DFT results

Ni2PtTe3SeS2 [P1, No. 1] by MACE-MPA-0 (machine-learned potential) (remark: doubtful: it includes the strain energy of another functional's geometry) → enthalpy of mixing ΔH_mix from the R3 end members PtNi2Te3Se3 and PtNi2Te3S3 0.159 meV/atom